Computed values

Co3 Ti4 W1 in P4/mmm, no. 123 | r2SCAN | lattice parameter along the a axis: 3.037 Å | lattice parameter c: 11.87 Å | density: 8.380 g/cm³ | ⟨d$_{NN}$⟩: 2.588 Å | mean W–neighbor distance (8 nearest neighbors): 2.670 Å
CdSe in Fm-3m, Zn substituting for Cd, 1 in 16 | PBEsol | near-Fermi-level density of states (DOS, window half-width ≈ 0.4 eV): 0.318 states/eV per atom
Ni1 Se6 V2 in C2/m, no. 12, S dopant on a Se site ($\mathrm{S_{Se}}$) (site 2 of 3), 1 out of 18 | HSE06+D3(BJ) | substitution energy E$_{sub}$: -0.43 eV
Au13 In3 in P-6m2, no. 187, Mg dopant on an In site ($\mathrm{Mg_{In}}$) (site 1 of 2), 1 out of 6 | MS-PBEl (remark: doubtful) | near-Fermi-level density of states (DOS, window half-width ≈ 0.4 eV): 0.290 states/eV per atom
InGa5As3Sb3 in P1 | HSE06 | calculated max. energy gap near E$_F$: 0.666 eV | calculated electronic gap between occupied and empty levels: 0.666 eV
Mg1 O2 Zn1 in P4/nmm, no. 129, (100) facet, 6.0 Å thin film | PBEsol | electron affinity χ: 3.93 eV
Cu3 Ge2 Hg2 Na1 S8 in C2, no. 5 | TASK | effective mass of electrons: 0.19 mₑ
MnTe2 in Cmcm, neutral C interstitial, 24-atom cell, Mn-rich | HSE06 (remark: doubtful: it includes the strain energy of another functional's geometry) | E$_f$: 3.79 eV
SrN6 in Fddd, (010) surface, 14.4 Å film | PBEsol | specific surface energy: 0.35 J/m2
Cr2 Fe1 Te4 in C2/m, no. 12 | r2SCAN | near-Fermi-level density of states (DOS, window half-width ≈ 0.4 eV): 0.368 states/eV per atom | spin polarization ratio near the Fermi energy: -4.72 % | largest atomic spin magnetic moment: 3.414 μ_B
Al4 Ni1 Pt1 in P4/mmm, no. 123 | r2SCAN | lattice parameter along the a axis: 4.060 Å | lattice parameter c: 5.831 Å | density: 6.249 g/cm³ | ⟨d$_{NN}$⟩: 2.467 Å | mean Al–neighbor distance (10 nearest neighbors): 2.731 Å
Ga2 Ir1 Zr1 in Cmcm, no. 63 | HSE06 | calculated E$_{gap}$: 0.00 eV
Ca1 O6 Ta2 in C2/m, no. 12 | r²SCAN+D3(BJ)-ATM | formation energy from the elements: -3.26 eV per atom
As1 S4 Se1 Zr4 in Cm, no. 8 | r2SCAN | near-Fermi-level density of states (DOS, window half-width ≈ 0.4 eV): 0.411 states/eV per atom | mixing energy relative to Zr$_4$AsSe$_5$ and Zr$_4$AsS$_5$ in the C2/m structure: -4.845 meV atom⁻¹
Ca1 O3 Zr1 in Cmcm, no. 63, (010) facet, 10.3 Å thin film | r²SCAN+D3(BJ) | valence band maximum below the vacuum level: 3.24 eV
Al5 Pd2 Zr1 in I4/mmm, no. 139, (100) facet, 4.1 Å thin film | BEEF-vdW | E$_{vac}$ − E$_F$: 4.49 eV
Cs2MgI4 in I4/mmm | PBEsol | reciprocal of the direction-averaged inverse hole effective mass: 1.112 mₑ | G$_{VRH}$: 5.29 GPa | Young's modulus (Voigt–Reuss–Hill average): 14.03 GPa | C$_{11}$: 26.45 GPa | C$_{12}$: 5.56 GPa
Ca1 Sb1 Sc1 in P4/nmm, no. 129 | HSE12s | near-Fermi-level density of states (DOS, window half-width ≈ 0.4 eV): 0.529 states/eV per atom
Au4 Ta1 in I4/m, no. 87 | BLYP | mean atomic volume: 18.9 Å³ per atom
C1 I2 Y2 in R-3m, no. 166, Ge dopant on a C site ($\mathrm{Ge_{C}}$), 1 out of 7 | LDA | calculated max. energy gap near E$_F$: 0.351 eV | calculated electronic gap between occupied and empty levels: 0.351 eV
Al1 C4 Ta1 Ti6 in P-6m2, no. 187, neutral Ti-on-Ta antisite ($\mathrm{Ti_{Ta}}$), 48-atom simulation cell, with respect to the elemental phases | PET-OMAD-S (machine-learned potential) | E$_f$: -0.06 eV
Rh3 Ta1 in R-3m, no. 166, (0001) facet, 4.4 Å thin film | r2SCAN | near-Fermi-level density of states (DOS, window half-width ≈ 0.2 eV): 1.019 states/eV per atom
F4 Ni1 Sr1, (010) film, thickness ≈ 7 Å, indices referred to the ordered cell, Cl substituted for the outermost F | vdW-DF-cx | net magnetization: 0.33 μ_B/atom
Au1 Ga1 Zn4 in P4/mmm, no. 123, Ge dopant on a Ga site ($\mathrm{Ge_{Ga}}$), 1 out of 4 | WC (remark: doubtful) | substitution energy E$_{sub}$: 0.43 eV